Within optB88-vdW, Hf2PdCu (P4/mmm, tetragonal) is found to have a density of states within about 0.2 eV of the Fermi level of 0.922 states/eV per atom and a mean Fermi velocity of 3.300 10⁵ m/s. Within revTPSS, PtSiP2 (P-4m2, tetragonal) (using the NiSiP2 cell parameters) is found to have a density of states within about 0.2 eV of the Fermi level of 0.263 states/eV per atom and a mean Fermi velocity of 6.231 10⁵ m/s. Ni2AgIn (P4/mmm, tetragonal) was studied in HSE12s, where its density of states within about 0.2 eV of the Fermi level equals 0.266 states/eV per atom, its shear modulus (Hill average) equals 47.42 GPa, its Young's modulus (Hill average) equals 126.9 GPa, its elastic constant C11 equals 196.0 GPa, its elastic constant C12 equals 71.49 GPa and its elastic constant C13 equals 121.5 GPa. Within SCAN+rVV10, Y2AsTe (R3m, rhombohedral) is found to have a density of states within about 0.2 eV of the Fermi level of 0.489 states/eV per atom and a mean Fermi velocity of 3.998 10⁵ m/s.